{"compound": "Ca₂PdAgP₂", "space_group": "P6̄m2", "method": "r2SCAN", "average DOS within approximately ±0.2 eV of the Fermi level [states/eV per atom]": 0.227, "direction-averaged Drude plasma frequency [eV]": 4.011, "unscreened plasma energy in the basal plane [eV]": 4.911, "direction-averaged ρλ [10⁻¹⁶ Ω m²]": 25.61, "ρλ perpendicular to the c-axis [10⁻¹⁶ Ω m²]": 17.09}
{"compound": "Mg₂AuCu", "space_group": "P4/mmm", "system": "on the lattice of Mg2AuAg", "method": "r2SCAN", "average DOS within approximately ±0.2 eV of the Fermi level [states/eV per atom]": 0.289, "mean magnitude of the group velocity on the Fermi surface [10⁵ m/s]": 11.57, "direction-averaged Drude plasma frequency [eV]": 8.137, "unscreened plasma energy in the basal plane [eV]": 8.173, "intraband plasma energy for polarisation parallel to the c axis [eV]": 8.066, "direction-averaged ρλ [10⁻¹⁶ Ω m²]": 9.474}
{"compound": "Cd₃Pt₄In", "space_group": "I4/mmm", "method": "HSE12", "average DOS within approximately ±0.2 eV of the Fermi level [states/eV per atom]": 0.186}
{"compound": "Nb₃Se₂Te₄", "space_group": "P3m1", "system": "at 1 GPa", "method": "r²SCAN+rVV10", "average DOS within approximately ±0.2 eV of the Fermi level [states/eV per atom]": 0.984}
{"compound": "Nb3Ru4Al", "space_group": "I4/mmm", "method": "r2SCAN", "average DOS within approximately ±0.2 eV of the Fermi level [states/eV per atom]": 0.697}
{"compound": "Ti₂SiC", "space_group": "P4/mmm", "system": "+1% uniaxial strain along [100], other dimensions held", "method": "MS1", "average DOS within approximately ±0.2 eV of the Fermi level [states/eV per atom]": 0.151, "mean magnitude of the group velocity on the Fermi surface [10⁵ m/s]": 4.151, "strain-induced change in total energy [meV per atom]": 1.145, "uniaxial normal stress (compression negative) [GPa]": 2.900}
{"compound": "ZrPd₂Ga", "space_group": "P6₃/mmc", "method": "r²SCAN+D3(BJ)-ATM", "average DOS within approximately ±0.2 eV of the Fermi level [states/eV per atom]": 0.572}
{"compound": "ZrZnAl₂", "space_group": "P4/mmm", "method": "HSE06", "average DOS within approximately ±0.2 eV of the Fermi level [states/eV per atom]": 0.197, "mean magnitude of the group velocity on the Fermi surface [10⁵ m/s]": 10.22}
{"compound": "Sc₂SiS", "space_group": "R3̄m", "method": "r²SCAN+SOC", "average DOS within approximately ±0.2 eV of the Fermi level [states/eV per atom]": 0.264, "mean magnitude of the group velocity on the Fermi surface [10⁵ m/s]": 4.843}
{"compound": "Hf₂ZnNi₃Al₂", "space_group": "P4̄m2", "method": "HSE06", "average DOS within approximately ±0.2 eV of the Fermi level [states/eV per atom]": 0.349}
{"compound": "LiIn₃", "space_group": "I4/mmm", "method": "OFR2", "average DOS within approximately ±0.2 eV of the Fermi level [states/eV per atom]": 0.352, "mean magnitude of the group velocity on the Fermi surface [10⁵ m/s]": 11.61}
{"compound": "YAuAgIn", "space_group": "F4̄3m", "method": "optB86b-vdW", "average DOS within approximately ±0.2 eV of the Fermi level [states/eV per atom]": 0.378, "mean magnitude of the group velocity on the Fermi surface [10⁵ m/s]": 7.457}
{"compound": "ScRuRhGa", "space_group": "F-43m", "method": "HISS", "average DOS within approximately ±0.2 eV of the Fermi level [states/eV per atom]": 0.383, "mean magnitude of the group velocity on the Fermi surface [10⁵ m/s]": 7.130, "Voigt–Reuss–Hill shear modulus [GPa]": 91.77, "VRH Young's modulus [GPa]": 237.7, "elastic stiffness coefficient c11 [GPa]": 325.4, "elastic stiffness coefficient c12 [GPa]": 127.3}
{"compound": "TaPt", "space_group": "P4/nmm", "method": "HSE12s", "average DOS within approximately ±0.2 eV of the Fermi level [states/eV per atom]": 0.334, "mean magnitude of the group velocity on the Fermi surface [10⁵ m/s]": 7.190}
{"compound": "V₂Cr₃", "space_group": "I4/mmm", "system": "+0.5% biaxial strain in the (110) plane", "method": "r2SCAN", "average DOS within approximately ±0.2 eV of the Fermi level [states/eV per atom]": 0.650, "strain-induced change in total energy [meV per atom]": 0.633, "mean in-plane stress σ∥ (positive = tensile) [GPa]": 1.637}
{"compound": "β-WB", "system": "+2.4% uniaxial strain along [010], other dimensions held", "method": "r²SCAN+rVV10", "average DOS within approximately ±0.2 eV of the Fermi level [states/eV per atom]": 0.396, "mean magnitude of the group velocity on the Fermi surface [10⁵ m/s]": 6.758}
{"compound": "MgIrGa", "space_group": "I4mm", "system": "+2% biaxial strain in the (001) plane, other dimensions held", "method": "PBEsol", "average DOS within approximately ±0.2 eV of the Fermi level [states/eV per atom]": 0.488, "mean magnitude of the group velocity on the Fermi surface [10⁵ m/s]": 3.435, "strain-induced change in total energy [meV per atom]": 11.59, "mean in-plane stress σ∥ (positive = tensile) [GPa]": 5.738}
{"compound": "RhNiAl₂", "space_group": "Cm", "method": "r2SCAN", "average DOS within approximately ±0.2 eV of the Fermi level [states/eV per atom]": 0.389, "mean magnitude of the group velocity on the Fermi surface [10⁵ m/s]": 4.854, "direction-averaged Drude plasma frequency [eV]": 4.862, "direction-averaged ρλ [10⁻¹⁶ Ω m²]": 12.31}
{"compound": "L12 PdCu₃", "space_group": "Pm3̄m", "method": "r²SCAN-L", "average DOS within approximately ±0.2 eV of the Fermi level [states/eV per atom]": 0.380, "mean magnitude of the group velocity on the Fermi surface [10⁵ m/s]": 6.981}
{"compound": "Ca3Mg3Ga2", "space_group": "P-62m", "method": "N12-SX", "average DOS within approximately ±0.2 eV of the Fermi level [states/eV per atom]": 0.384}
{"compound": "Zr₃ZnC", "space_group": "Pm3̄m", "method": "HSE03", "average DOS within approximately ±0.2 eV of the Fermi level [states/eV per atom]": 0.419, "Voigt–Reuss–Hill shear modulus [GPa]": 101.6, "VRH Young's modulus [GPa]": 245.5, "elastic stiffness coefficient c11 [GPa]": 314.7, "elastic stiffness coefficient c12 [GPa]": 52.77, "elastic stiffness coefficient c44 [GPa]": 85.66}
{"compound": "CaAuBi", "space_group": "P6₃mc", "method": "r2SCAN", "average DOS within approximately ±0.2 eV of the Fermi level [states/eV per atom]": 0.103}
{"compound": "Sr₄ZnIn", "space_group": "P4/mmm", "method": "r²SCAN+SOC", "average DOS within approximately ±0.2 eV of the Fermi level [states/eV per atom]": 0.766}
{"compound": "MnF3", "space_group": "Pm-3m", "method": "optB88-vdW", "average DOS within approximately ±0.2 eV of the Fermi level [states/eV per atom]": 0.138, "spin polarization P close to the Fermi level [%]": 100, "max. atomic spin moment ms [μ_B]": 3.674, "observed": "MnF3 (monoclinic, C2/c): ordered moment 4 μB (for Mn, neutron diffraction)"}